Crystal  System  Functional  Remark  Result
GdSi on an InGaP2(110) substrate  -  r2SCAN with HSE06 band edges  this method failed a lab check: a barrier's change between two contacts on one III–V crystal; this method failed a lab check: a barrier's change between two nitrides or other such compounds on Si or Ge; 4f levels left out  n-type SBH 0.79 eV; p-type SBH 0.94 eV
P42/mnm MnF2(100) covered by F-43m CdTe(110)  -  r2SCAN+rVV10  -  ideal work of separation 0.49 J/m²; shortest interatomic distance across the interface 2.33 angstrom; interface dipole potential -0.32 eV
Pd3B on a BP(001) substrate  -  r²SCAN  -  interface energy per unit area 0.58 J/m²
Be in place of Ga at the interface of HfN(111) on GaN(0001)  2.85×10¹⁴ per cm²  r²SCAN  another sort of site lies lower; a lone dopant may differ; an idealized interface; this method failed its lab check on Si and Ge  dopant energy on the Ga sublattice deep inside GaN, relative to the primary interface site 1.25 eV; ΔE vs. main interface site (replacing Ga, GaN atomic layer 5) 0.81 eV; energy relative to the main interface site (Ga site, third atomic layer of GaN) 0.41 eV; impurity energy on the Ga sublattice in the first atomic plane of GaN, referenced to the principal interfacial site 0.00 eV; E(Hf site, 2nd HfN atomic layer) − E(main interface site) -0.34 eV